{"compound": "gas-phase dissociation AlMe2(OiPr) → AlMe2 + OiPr", "method": "r2SCAN-D4//ωB97X-D3(BJ)", "remark": "not checked against measurements", "bond dissociation energy at 0 K [eV]": 4.80}
{"compound": "MoPt₂", "space_group": "Immm, orthorhombic", "system": "orientation-averaged, single crystal, diffuse surface scattering (p = 0)", "method": "PBEsol + a Boltzmann size-effect model", "remark": "not checked against measurements; its bulk resistivity comes from a calculation that missed its lab check; the lattice has imaginary phonons at 295 K in one or more functionals", "square-wire resistivity at 295 K (5 nm wide) [μΩ cm]": 38.9, "square-wire resistivity at 295 K (10 nm wide) [μΩ cm]": 27.8, "square-wire resistivity at 295 K (20 nm wide) [μΩ cm]": 22.2, "square-wire resistivity at 295 K (50 nm wide) [μΩ cm]": 19.0}
{"compound": "CH₃I_ad → CH₃_ad + I_ad on PtSi (011) (Si-terminated, axes b < a < c)", "method": "RPBE//rev-vdW-DF2", "activation barrier from the adsorbed reactant [eV]": 0.56, "energy of the transition state relative to the gas-phase reactant [eV]": 0.58}
{"compound": "wurtzite-phase Al₀.₆₇Sc₀.₃₃N(0001) layer between two aluminum (111) contacts held at the same potential", "system": "8 cation planes thick, ordered alloy with zigzag chains of the rarer cation, fcc Al strained to fit the film, abrupt single-domain model, with 1/3 H added for each outermost cation at its top interface", "method": "PBEsol on r2SCAN+rVV10 geometries", "remark": "not checked against measurements; an electrode reconstructed; such voltages were far off in lab checks, mostly with the wrong sign", "built-in voltage (top electron barrier minus bottom, at zero displacement field) [V]": -0.04}
{"compound": "dissociation of SnBrI₂⁻ into SnI₂⁻ and Br in the gas phase", "method": "ωB97M-V//ωB97X-D3(BJ)", "remark": "not checked against measurements", "dissociation energy at 0 K [eV]": 3.54}
{"compound": "bcc Li", "method": "DFT-HSE06", "remark": "not checked against measurements", "ballistic conductance per area (across the (001) plane) [×10¹⁵ S/m²]": 0.775, "ballistic conductance per area (across the (110) plane) [×10¹⁵ S/m²]": 0.769, "ballistic conductance per area (across the (111) plane) [×10¹⁵ S/m²]": 0.791, "ballistic conductance per area (mean over all planes) [×10¹⁵ S/m²]": 0.776}
{"compound": "Ru substituting for Sc at the Σ5 (310)[001] symmetric tilt grain boundary in L12 Al3Sc", "system": "one solute atom per 1.06 nm²", "method": "DFT-PBEsol", "remark": "not checked against measurements", "Rice-Wang change in the work of separation per solute atom (negative if embrittling) (solute at its most stable site on either fracture surface) [eV]": -0.30}
{"compound": "a free-standing (111) film of 4 cation layers cut from polar orthorhombic (Pca21) ZrO2", "system": "polar axis c, bare", "method": "one-shot HSE06 on r2SCAN+rVV10 orbitals and geometries", "remark": "not checked against measurements; includes the effect of the field from its faces' net charge", "excess energy per surface area (mean of both faces, relative to the crystal) [J/m²]": 1.219, "energy relative to the bulk monoclinic (P21/c) phase [meV per cation]": 497.5}
{"compound": "dried non-crystalline SiO₂ featuring exposed, strained Si sites and free OH groups at an areal density of 1.4 nm⁻²", "system": "reaction BCl3 → BCl2* + Cl* (opening one of the surface's Si-O bonds), 1.45 nm² supercell", "method": "rev-vdW-DF2//r2SCAN+rVV10", "remark": "not checked against measurements; one patch of a glass that a learned potential made; the slab has a lower form", "reaction energy (from the separated reactants to the adsorbed products) [eV]": -1.66}
{"compound": "the gas-phase reaction Sc(acac)3 → Sc(CH3C(O)CHC(CH2)O)(acac) + Hacac", "system": "Hacac: acetylacetone (enol), acac: acetylacetonate", "method": "r2SCAN+rVV10//ωB97M-V", "remark": "the same calculation in ωB97M-V missed its lab check on main-group barriers; the saddle lies below the separated products", "activation enthalpy at 298 K (one step) [kJ/mol]": 165.9}
{"compound": "AlH(CH3)Cl adsorbed on Al-terminated θ-CuAl2(001)", "method": "RPBE//rev-vdW-DF2", "remark": "the same calculation in rev-vdW-DF2 missed its lab check on binding energies", "harmonic free energy of adsorption at 10 Pa (200 °C) [eV]": 0.16, "harmonic free energy of adsorption at 10 Pa (300 °C) [eV]": 0.43, "harmonic free energy of adsorption at 10 Pa (400 °C) [eV]": 0.69}
{"compound": "CCH₂OH(a) → CCHOH(a) + H(a) on the Ru(0001) facet", "method": "rev-vdW-DF2", "remark": "this method missed its lab check", "activation barrier from the adsorbed reactant [eV]": 0.12}
{"compound": "CH₂F₂ adsorbed on the hydroxylated anatase TiO₂ (001) surface (4.7 terminal OH nm⁻²)", "system": "molecular adsorption, coverage 0.78 nm⁻²", "method": "HSE06-D3//r2SCAN+rVV10", "remark": "not checked against measurements; the real surface's reconstruction is left out", "adsorption energy (negative if bound) [eV]": -0.34}
{"compound": "F at the Σ3 (112)[1-10] symmetric tilt grain boundary in fcc Al", "system": "one solute atom per 0.78 nm²", "method": "RPBE", "remark": "only its sign in r2SCAN was checked against measurements", "Rice-Wang change in the work of separation per solute atom (negative if embrittling) (solute left where the cleavage finds it) [eV]": -0.86}
{"compound": "perovskite-phase SrTiO₃ with Ca occupying 4 of the Sr sites in 8 formula units", "system": "one quasi-random cell, (001) film at 0% biaxial strain, space group Pm, pseudocubic axes a ≤ b, single domain at 0 K and fixed strain", "method": "DFT-PBEsol", "remark": "the same calculation in r2SCAN+rVV10 missed its lab check; the perovskite cell's tilts and polarity may come from its cation order; for one orientation of the dopants; the cell is polar, so this may be a frozen ferroelectric's response; omits the quantum motion that keeps real SrTiO3 non-polar", "lowest principal static permittivity": 46.9, "middle principal static permittivity": 172, "highest principal static permittivity": 219}
{"compound": "NiAl (110) surface, bare before adsorption, with 4.3 × 10¹⁴ Cl atoms/cm² adsorbed", "system": "reaction Cl(g) → Cl(surface), 0.92 nm² surface cell", "method": "r2SCAN+rVV10", "remark": "this method missed its lab check", "mean reaction energy (from zero up to this coverage) [eV]": -3.45}
{"compound": "amorphous InGaZnO_x (In/Ga/Zn molar ratio 2/1/2)", "system": "O atom (bonded to 3 In; 3.28 Å from the defect) at an O vacancy (charge +2; the missing O was bonded to 3 In and 1 Zn; nearest metals In at 2.1 Å, Zn at 2.1 Å, In at 2.3 Å, In at 2.7 Å and In at 3.3 Å)", "method": "HSE06 on r2SCAN geometries", "remark": "such values missed their lab check; a learned potential made the glass", "quadrupole coupling C_Q of ¹⁷O [MHz]": 6.35}
{"compound": "amorphous InGaZnO4", "system": "Zn atom (bonded to 4 O; 2.96 Å from the defect) at an O vacancy holding two H (charge 0; as two H on metals; the missing O was bonded to 1 In and 2 Ga; nearest metals Ga at 2.0 Å, Ga at 2.0 Å, In at 2.4 Å, Zn at 2.9 Å and Zn at 3.0 Å)", "method": "DFT-r2SCAN", "remark": "not checked against measurements; a learned potential made the glass; with the core hole its sign may differ", "initial-state Zn 1s binding-energy shift (relative to its element's mean in the defect-free film) [eV]": 0.10, "initial-state Zn 1s binding-energy shift (relative to the same atom without the defect) [eV]": 0.04}
{"compound": "gaseous InFCl2", "method": "RPBE//r2SCAN+rVV10", "remark": "only r2SCAN+rVV10 has a lab check's verdict", "dimerisation energy (per dimer, negative if bound) [eV]": -1.38}
{"compound": "gaseous InH2(iPr)", "system": "name: dihydrido(isopropyl)indium", "method": "ωB97X-D3(BJ)", "zero-point energy [eV]": 2.849}
{"compound": "WF₄ on W(110)", "method": "rev-vdW-DF2", "remark": "this method missed its lab check", "adsorption energy (negative if bound) [eV]": -4.34, "formation energy (against W(s), HF(g) and H2(g)) [eV]": -4.04}
{"compound": "isolated neutral B–Co atom pair", "system": "lowest electronic state found, relative to the separated-atom limit", "method": "scalar-relativistic r2SCAN", "remark": "not checked against measurements; r2SCAN's free Co atom has a configuration that isn't the lowest in CCSD(T)", "interaction energy (1.2 Å apart) [eV]": 1.998, "interaction energy (1.3 Å apart) [eV]": -0.562, "interaction energy (1.4 Å apart) [eV]": -2.159}
{"compound": "asymmetric 43.1° grain boundary (3 -15 5)/(13 -9 3) (Σ37) in fcc Ir", "method": "DFT-r2SCAN", "excess volume per area [Å]": 0.41, "shortest Ir-Ir distance [Å]": 2.42}
{"compound": "gas-phase dissociative electron attachment e⁻ + TeH(SMe) → TeH + SMe⁻", "method": "B2GP-PLYP-D3(BJ)//ωB97X-D3(BJ)", "remark": "not checked against measurements", "thermochemical threshold energy at 0 K [eV]": 0.30}
{"compound": "MoBr₂ on Mo(111)", "method": "rev-vdW-DF2", "remark": "this method missed its lab check", "formation energy (against Mo(s), HBr(g) and H2(g)) [eV]": -4.45}
{"compound": "O vacancy in the vicinity of the a-InGaZnO₄/a-SiO₂ interface", "system": "with the Fermi level at the a-InGaZnO₄ VBM and O₂ molecules as reference state, 1.3 Å into a-InGaZnO₄ from interface 1, bonds to 1 gallium and 2 indium", "method": "HISS", "remark": "one site in one model; not checked against measurements", "formation energy (charge +1) [eV]": 1.38}
{"compound": "electron-attachment-induced fragmentation of vapor-phase GeFBr into GeBr⁻ and neutral F", "method": "PBE0-D3(BJ)//ωB97X-D3(BJ)", "remark": "not checked against measurements", "thermochemical threshold energy at 0 K [eV]": 3.83}
{"compound": "the first transition state in the aqueous cleavage of the Si-O bond of Si(OH)2F-OSi(OH)3 (a cluster model of SiO2) by HCl", "system": "3 further explicit waters, etchant at 1 mol/L, its parts already together, associative path; at this point: Si-Cl forms and H transfer", "method": "B3LYP-D4/C-PCM", "Si-O distance (bond to the leaving group) [Å]": 1.803, "magnitude of the imaginary frequency [cm-1]": 432, "Si-Cl distance (forming bond) [Å]": 2.322, "angle between the forming bond and the bond to the leaving group [degrees]": 179}
{"compound": "gas-phase reaction Mg(NEtMe)2 → Mg(NEtMe) + NEtMe", "method": "a collision-limit estimate on ωB97M-V//PBE0-D3(BJ)", "remark": "not checked against measurements", "log10 of an upper bound on the high-pressure rate constant in s⁻¹ (200 °C)": -12.9, "log10 of an upper bound on the high-pressure rate constant in s⁻¹ (300 °C)": -7.2, "log10 of an upper bound on the high-pressure rate constant in s⁻¹ (400 °C)": -3.2}
{"compound": "gas-phase abstraction Rh(cod)Cp + H → Rh(cyclo[CH2CH2CHCHCH2CHCHCH])Cp + H2", "system": "cod: 1,5-cyclooctadiene", "method": "ωB97M-V//ωB97X-D3(BJ)", "remark": "this method missed its lab check on activation energies", "activation enthalpy at 298 K (from separated reactants, doublet path) [kJ/mol]": 14.8}
{"compound": "β-Si₃N₄(0001) with NH₂ and NH coverages of 6.0 and 6.0 nm⁻²", "system": "band of the antisymmetric Si-N stretch of NH bonded to two Si (one mode per cell) at the reacting site before the step N-H* + MoCl5 → N-MoCl4* + HCl, cell area 1.5 nm²", "method": "DFT-PBEsol", "mean length of the stretching bonds [Å]": 1.718}
{"compound": "F interstitial in amorphous In-Zn-O (In:Zn = 1:3)", "system": "fluoride site at q = -1, bond lengths F–Zn 2.04 and 2.11 Å, F–In 2.56 Å, EF at the CBM, relative to ½F₂", "method": "DFT-HSE06", "remark": "a learned potential made the glass; not checked against measurements; one site in one model", "formation energy (charge -1) [eV]": -3.11}